Simulation summary

With r2SCAN-D4//ωB97X-D3(BJ), we obtain for the gas-phase dissociative ionization e⁻ + IrCp(CO)(CNMe) → IrCp(CNMe)⁺ + CO + 2 e⁻ (CNMe: methyl isocyanide) (remark: not checked against measurements) a thermochemical threshold energy at 0 K of 9.33 eV.
Calculations on a Hf atom (in Cl3Hf; bonded to 3 Cl, and to 2 Ge of the surface) of the adsorbed product of the step HfCl4 → HfCl3* + Cl* on clean Ge(100)-p(2×2) with buckled dimers (adsorbate coverage of 0.78 per nm²) with r2SCAN ΔSCF on r2SCAN+rVV10 geometries (remark: not checked against measurements; the product may have lower forms; less sure for a transition metal in a compound) yield an initial-state part of the Hf 4f7/2 shift (relative to Hf bonded to 4 Cl in gaseous HfCl4) of -0.23 eV.
With PBEsol on r2SCAN+rVV10 geometries, we obtain for the short-circuited TiN(111)/wz-Al<sub>0.67</sub>Sc<sub>0.33</sub>N(0001)/TiN(111) heterostructure with each electrode terminated by its Ti plane (film thickness 10 cation planes, less abundant cation ordered in zigzag chains, rock-salt-structured TiN strained in-plane to match the film, atomically sharp interfaces, single-domain state) (remark: not checked against measurements; the electrode is strained by up to 5.6%) an out-of-plane electric field in the film (negative if it opposes the polarization) of 4.3 MV/cm.
Calculations on the aqueous H<sub>2</sub>O<sub>2</sub> etch step on an oxidized Ti nitride surface (cluster Ti(OH)<sub>3</sub>-NH<sub>2</sub>, Ti-N bond broken, O-O bond kept) (1 M etchant, 3 more waters treated explicitly, bond from the metal to the incoming group forms first) with r2SCAN-D4/SMD//B3LYP-D4 (remark: this method missed its lab check; includes the metal's uptake of water; the metal may hold too few waters) yield a Gibbs energy of the reactant complex relative to the separated reactants (25 °C) of -15.1 kJ/mol, a Gibbs energy of the first transition state relative to the separated reactants (Ti-O forms, 25 °C) of -6.2 kJ/mol, a Gibbs energy of the first intermediate relative to the separated reactants (with the bond whole and a new group other than water on the metal, 25 °C) of -15.1 kJ/mol, a Gibbs energy of the second transition state relative to the separated reactants (H transfer, 25 °C) of 14.0 kJ/mol, a Gibbs energy of the second intermediate relative to the separated reactants (with the bond whole and a new group other than water on the metal, 25 °C) of -27.2 kJ/mol and a Gibbs energy of the third transition state relative to the separated reactants (Ti-O forms and H transfer, 25 °C) of -43.3 kJ/mol.
Calculations on an In atom (bonded to 1 N at 2.12 Å and 5 O at 2.13 to 2.31 Å; bonded to the added N; 1.8 Å into the amorphous InGaZnO4 from the interface) at N on O's site with added H (charge 0; 0.6 Å into the amorphous InGaZnO4 from the interface) in a stack of amorphous SiO2 on amorphous InGaZnO4 (model 2) with HSE06 ΔSCF (remark: atoms' shifts narrowly missed their lab check; one small model of the interface) yield a core-level In 3d binding-energy shift (relative to the same atom without the defect) of -0.11 eV.
With HSE06 on r2SCAN+rVV10 geometries, we obtain for AlN (wurtzite), Mg content 25% and Ta content 12.5% of cation sites ((0001) film with ε<sub>xx</sub> = ε<sub>yy</sub> = 0% in the film plane, one Al<sub>30</sub>Mg<sub>12</sub>Ta<sub>6</sub>N<sub>48</sub> SQS supercell, all dipoles reversed together via the layered hexagonal structure) a calculated band gap (at the transition state) of 1.59 eV.
With LAK on r2SCAN geometries, we obtain for an O atom (bonded to 1 In, 1 Ga and 2 Zn at 1.91 to 2.13 Å) in a-InGaZnO<sub>4</sub> (cooling rate 3 K/ps) (no defects, quench #1) (remark: such values missed their lab check; a learned potential made the glass) a quadrupole coupling C_Q of ¹⁷O of -2.83 MHz.
With HSE, we obtain for Mo<sub>i</sub> in rhombohedral YOF in #166 (remark: a lower state may be missing; less sure for a partly filled d or f shell; the host's gap may be too narrow; this method missed its lab check) a transition level above valence band (+4/+3) of 1.92 eV, a transition level below conduction band (+4/+3) of 4.71 eV, a transition level above valence band (+3/+2) of 2.25 eV, a transition level below conduction band (+3/+2) of 4.38 eV, a transition level above valence band (+2/+1) of 4.15 eV and a transition level below conduction band (+2/+1) of 2.48 eV.
With optB88-vdW//rev-vdW-DF2, we obtain for C40 VSi<sub>2</sub> a formation energy of -0.32 eV per atom. Experimentally, it has a formation enthalpy of -125.6 kJ/mol (hexagonal).
Calculations on Cu on W's site in amorphous WN (mean over sites) with r²SCAN (remark: not checked against measurements; a learned potential made the glass; some hops differ from the host atom's; only 2 sites gave a value; sites were chosen for an easy hop of the host's atom) yield a binding energy to a neighbouring W vacancy (positive if they attract) of -0.03 eV.
With PBE0-D3(BJ)/SMD//B3LYP-D4, we obtain for F⁻-mediated splitting of Si(NH<sub>2</sub>)<sub>3</sub>-NHSi(CH<sub>3</sub>)<sub>3</sub> (SiCN model cluster) at its Si–N bond under aqueous conditions (1 M etchant, 3 more waters treated explicitly, associative channel) (remark: this method missed its lab check) a Gibbs energy of the reactant complex relative to the separated reactants (25 °C) of 22.9 kJ/mol, a Gibbs energy of the first transition state relative to the separated reactants (Si-F forms, 25 °C) of 73.9 kJ/mol, a Gibbs energy of the first intermediate relative to the separated reactants (adduct, 25 °C) of 52.2 kJ/mol, a Gibbs energy of the second transition state relative to the separated reactants (H transfer, 25 °C) of 73.1 kJ/mol, a Gibbs energy of the second intermediate relative to the separated reactants (adduct, 25 °C) of 68.1 kJ/mol and a Gibbs energy of the third transition state relative to the separated reactants (Si-N breaks, 25 °C) of 79.9 kJ/mol.
Calculations on the surface reaction Al(N(CH<sub>3</sub>)<sub>2</sub>)F(ads) → Al(N(CH<sub>3</sub>)<sub>2</sub>)(ads) + F(ads) on Al<sub>3</sub>Ti(110) with Al termination with harmonic transition-state theory on r2SCAN+rVV10//rev-vdW-DF2 (remark: the same calculation in rev-vdW-DF2 missed its lab check on barriers) yield a log10 of the forward rate constant in s⁻¹ (200 °C) of 0.7, a log10 of the forward rate constant in s⁻¹ (300 °C) of 2.8, a log10 of the forward rate constant in s⁻¹ (400 °C) of 4.2 and a log10 of the backward rate constant in s⁻¹ (300 °C, per site at unit coverages) of 11.5.
With r2SCAN+rVV10, we obtain for the reaction SiH2(g) + CH3* → CH2(SiH3)* (insertion in a surface bond) at a surface Si atom on 4H-SiC(0001) that is otherwise covered with H (H on an adjacent Si, 0.98 nm² surface cell) a zero-point correction to the activation barrier (from the adsorbed state) of -0.06 eV.
With RPBE ΔSCF on r2SCAN+rVV10 geometries, we obtain for a surface Ti atom (bonded to 5 N, and to N of the adsorbate; 0.1 Å below the adsorbate-free surface's top heavy atom) beside reacted N2O (split into N2 (on Ti) and O (on Ti)) on clean TiN(100) surface (adsorbate coverage of 0.86 per nm²) (remark: its lab check passed, but had no case like this; other products may be lower) a core-level Ti 2p3/2 binding-energy shift (relative to the substrate's own line) of -0.02 eV.
With optB88-vdW//rev-vdW-DF2, we obtain for SiHF<sub>3</sub>* on Co/Si-terminated CoSi(100) (remark: the same calculation in rev-vdW-DF2 missed its lab check on binding energies) a harmonic free energy of adsorption at 10 Pa (200 °C) of 0.05 eV, a harmonic free energy of adsorption at 10 Pa (300 °C) of 0.29 eV and a harmonic free energy of adsorption at 10 Pa (400 °C) of 0.53 eV.
Calculations on a regular Si-O bond near the interface of Al2O3 on Si(001) (0.0 Å into the Si from interface 1, the upper (001) face of Si against Al2O3, total charge 0, reaction: Si-O + H2 → Si-H + H-O) with HISS (remark: one path at one site in one model; not checked against measurements) yield a forward barrier of 2.53 eV, a reverse barrier of 0.72 eV and a reaction energy (final less initial state) of 1.81 eV.
With rev-vdW-DF2//r2SCAN+rVV10, we obtain for H<sub>2</sub>S on unpassivated GaP(110) (molecular adsorbate, areal density 0.80 nm⁻²) (remark: the same calculation in r2SCAN+rVV10 missed its lab check) an adsorption energy (negative if bound) of -0.85 eV.
Calculations on H2 adsorbed on bare Ir(111) (1.02 nm² cell) with rev-vdW-DF2//r2SCAN+rVV10 (remark: this method missed its lab check on desorption) yield a molecular adsorption energy (negative if bound) of -0.04 eV.
Calculations on an O atom (neighbours In at 2.14 Å (which has 6 O), In at 2.16 Å (5 O), In at 2.16 Å (6 O), In at 2.32 Å (6 O)) in amorphous In-Zn oxide (In:Zn = 5:1) (defect-free, quenched sample 1) with r²SCAN (remark: not checked against measurements; a learned potential made the glass) yield an initial-state O 1s binding-energy shift (relative to its element's mean in the defect-free film) of 0.33 eV.
Calculations on a Pca2_1 ZrO<sub>2</sub> (010) slab in vacuum (2 cation layers) (bulk P along [001], H<sub>2</sub>O surface density of 2 per 27 Å² on each of the two faces) with one-shot HSE06 on r2SCAN+rVV10 orbitals and geometries (remark: not checked against measurements) yield an energy relative to the bulk monoclinic (P21/c) phase and free H2O at 0 K of 45.8 meV per cation and an energy of the crystal that it was cut from relative to the bulk monoclinic (P21/c) phase of 62.4 meV per cation.
With LAK + Boltzmann transport with a constant mean free path, we obtain for Mg3TiNi2 in Fd-3m (r2SCAN structure) (remark: not checked against measurements) a transverse orbital magnetoresistance Δρ/ρ (averaged over three axes, with field times mean free path at 100 T nm) of 1.5 %, a transverse orbital magnetoresistance Δρ/ρ (averaged over three axes, with field times mean free path at 1000 T nm) of 42 %, a longitudinal orbital magnetoresistance Δρ/ρ (averaged over three axes, with field times mean free path at 100 T nm) of 0.65 % and a longitudinal orbital magnetoresistance Δρ/ρ (averaged over three axes, with field times mean free path at 1000 T nm) of 18 %.
With HSE06 on r2SCAN geometries, we obtain for Si<sub>3</sub>Ge (P-4m2) doped to a level of 7.5×10²⁰/cm³ by replacing 2.08% of its Si with P (ordered alloy, periodic array of neutral dopants, site beside 4 Si, at the undoped r2SCAN lattice, site symmetry -42m, no spin-orbit coupling) (remark: this method missed its lab check; another form is close in energy, and other methods may prefer it) a calculated change in the band gap (undoped host with as many electrons in jellium) of -0.038 eV.
Calculations on aluminum on a zirconium site at an I2-type (0001) stacking fault in Zr in #194 with RPBE on r2SCAN geometries (remark: not checked against measurements) yield a segregation energy (on the site nearest the fault plane, negative if bound) of -0.193 eV.
With rev-vdW-DF2, we obtain for Ti(cyclo[CCHCHCHCH])(N(CH3)2)3 adsorbed on Si-terminated C54-TiSi2(111) (remark: the surface itself rearranges) a longest Ti-C bond length within the adsorbate of 2.41 Å and a longest C-C bond length within the adsorbate of 1.46 Å.
With LDA, we obtain for polar o-Hf<sub>0.5</sub>Zr<sub>0.5</sub>O<sub>2</sub> with 6.25% of the cations replaced by Si (epitaxially strained to the (111) plane of the polar phase at -2% biaxial strain, in its own lowest-energy orientation, single Hf<sub>15</sub>Zr<sub>15</sub>Si<sub>2</sub>O<sub>64</sub> SQS) (remark: not checked against measurements) a shortest edge of the pseudocubic cell of 4.931 Å, a middle edge of the pseudocubic cell of 4.960 Å and a longest edge of the pseudocubic cell of 5.196 Å.
With r2SCAN+rVV10, we obtain for pseudomorphic Co on bare MgO(100) (3 monolayers) a work function of 4.39 eV, a shortest distance from the first layer to substrate O of 2.08 Å, a Bader charge per atom of the first layer of 0.00 e, a magnitude of the top layer's Hirshfeld spin moment per atom of 2.04 μB and a top layer's d-band centre relative to the Fermi level of -1.57 eV.
Calculations on LaAlO<sub>3</sub> with the perovskite structure (film orientation: (001), biaxial strain: -3%, SG: I4/mcm, axes: pseudocubic, a ≤ b) with r2SCAN+rVV10 (remark: not checked against measurements) yield a lattice constant a of 3.667 Å, a lattice constant b of 3.667 Å, a lattice constant c of 3.884 Å, a volume per formula unit of 52.24 Å³ and a mean bond angle at the anions that join octahedra of 171.3 degrees.
With ωB97M-V/C-PCM//B3LYP-D4, we obtain for the aqueous oxidation of the Ge-Si bond of GeH2(SiH3)-SiH3 (a cluster model of SiGe) by HO2⁻ (2 further explicit waters, etchant at 1 mol/L, multistep oxidation) (remark: this method missed its lab check; the change with temperature is unreliable; ωB97M-V's barriers for Ge and SiGe are far above those from measured etch rates) a log10 of the Eyring rate per bond in s⁻¹ (80 °C, 1 mol/L of etchant) of 5.8.
Calculations on gaseous AlMe2Cl(AsH3) with PBE0-D3(BJ) yield a Al-C distance (centre to ligand) of 1.953 Å, a Al-Cl distance (centre to ligand) of 2.152 Å, a Al-As distance (centre to ligand) of 2.681 Å, an intrinsic atomic orbital charge on the central Al of 0.96 e and a Bader charge on the central Al of 2.32 e.
With LAK on r2SCAN geometries, we obtain for an O atom (bonded to 2 Ga and 1 Zn; 2.92 Å from the defect) at interstitial H (charge +1; as a hydroxyl; nearest metals Ga at 2.4 Å, Zn at 2.4 Å, Ga at 2.6 Å, In at 2.9 Å and Ga at 3.1 Å) in amorphous In-Ga-Zn oxide (In:Ga:Zn = 1:3:6) (remark: such values missed their lab check; a learned potential made the glass) a quadrupole coupling C_Q of ¹⁷O of 4.34 MHz.
With PBEsol + Landauer transport, we obtain for the asymmetric [110] tilt grain boundary in fcc Cu with misorientation angle 90.0° and boundary planes (-1 1 0)/(0 0 -1) (remark: the same calculation in r2SCAN missed its lab check) a specific resistance of 0.167 fΩ m², a mean electron reflection probability (incident from the (-1 1 0) grain) of 17.9 %, a mean electron reflection probability (incident from the (0 0 -1) grain) of 14.1 % and a Landauer conductance per area of 0.9583 ×10¹⁵ S/m².
Calculations on vacant O site near the boundary between non-crystalline Al<sub>2</sub>O<sub>3</sub> and non-crystalline InGaZnO<sub>4</sub> (2.5 Å from interface 2 on the amorphous InGaZnO<sub>4</sub> side) with TASK (remark: one site in one model; shallow levels aren't counted; a nearby site is lower; a lower state of another sort isn't counted; a lower structure may be missing) yield a stable charge with the Fermi level at the VBM of amorphous InGaZnO4 of 2 e and a stable charge with the Fermi level at the CBM of amorphous InGaZnO4 of 0.00 e.